DFT results

According to MACE-MPA-0 (machine-learned potential), In2ScAgPd2 (space group I4mm, no. 107) has a B0 of 83 GPa. At the HSE06 level, MgYScPd3 (space group I4/mmm, no. 139) shows a B0 of 98 GPa. At the r2SCAN+rVV10 level, NiO (space group I4/mmm, no. 139) shows a B0 of 224 GPa. When NiO (Fm-3m) is measured, the bulk modulus is 191 GPa. At the r²SCAN level, InGa2BNP3 (space group P1, no. 1) shows a B0 of 110 GPa. According to SevenNet-l3i5 (machine-learned potential), LiAlS2 (space group R3m, no. 160) has a B0 of 60 GPa. At the vdW-DF2 level, Y2NiZn (space group Fm-3m, no. 225) shows a B0 of 66 GPa. At the GGA-PBEsol level, IrPtPd2Ge4 (space group Pm, no. 6) shows a B0 of 167 GPa. At the GFN1-xTB (tight binding) level, Al3Ga2NP4 (space group P1, no. 1) shows a B0 of 73 GPa. According to GGA-PBEsol, Li2TlCl3 (space group P-4m2, no. 115) has a B0 of 27 GPa. At the GGA-PBEsol level, Ti2MoCr3 (space group P4/mmm, no. 123) shows a B0 of 204 GPa. At the GGA-PBEsol level, In2PSb (space group I-42d) shows a B0 of 53 GPa. According to Stillinger-Weber (force field), ordered ZnSe0.6Te0.4 (space group R3m, no. 160) has a B0 of 75 GPa. According to GGA-PBEsol, MoGeO2 (space group R-3m, no. 166) has a B0 of 160 GPa. At the PET-OMat-S+D3(BJ) (machine-learned potential) level, ordered GaGeTe0.75S0.25 (space group Pm, no. 6) shows a B0 of 33 GPa. According to r²SCAN, Ti2Co3Ir3 (space group R-3m, no. 166) has a B0 of 275 GPa. At the GGA-PBEsol level, Y2Co2Zn (space group Immm, no. 71) shows a B0 of 100 GPa. According to GGA-PBEsol, VSnS3Se (space group Ima2, no. 46) has a B0 of 37 GPa. According to EAM (force field), Fe6Pd3PtNi4 (space group P1, no. 1) has a B0 of 151 GPa. According to GGA-PBEsol, K2AgAuS2 (space group Amm2, no. 38) has a B0 of 29 GPa. According to PET-OMAD-S (machine-learned potential), RuInPb (space group Imma, no. 74) has a B0 of 101 GPa. At the GGA-PBEsol level, Co2CuAl3 (space group P4/mmm) shows a B0 of 169 GPa. According to PET-OMat-S (machine-learned potential), Mo5Ag2 (space group I4/mmm, no. 139) has a B0 of 162 GPa. At the GGA-PBEsol level, Sc5In2Al (space group I4/mmm) shows a B0 of 70 GPa. According to GGA-PBEsol, Ta5VSi2 (space group P-4m2, no. 115) has a B0 of 209 GPa. At the rVV10 level, HfTaS3Se (space group Pm, no. 6) shows a B0 of 42 GPa. According to GGA-PBEsol, La3NOS2 (space group C2/m, no. 12) has a B0 of 67 GPa. At the MACE-MPA-0 (machine-learned potential) level, HfNbCoSi2 (space group C2/m, no. 12) shows a B0 of 190 GPa. At the GGA-PBEsol level, Ca3Ag3AsSb2 (space group P-62m) shows a B0 of 62 GPa. At the PET-MAD-S 1.6 (machine-learned potential) level, Cs2KIrH6 (space group Fm-3m, no. 225) shows a B0 of 23 GPa. At the GGA-PBEsol level, La2YSn (space group P4/mmm, no. 123) shows a B0 of 50 GPa. At the MACE-MPA-0 (machine-learned potential) level, TaWCr2 (space group Fm-3m, no. 225) shows a B0 of 284 GPa. At the SevenNet-l3i5 (machine-learned potential) level, La2RhPtP2 (space group P-6m2, no. 187) shows a B0 of 113 GPa.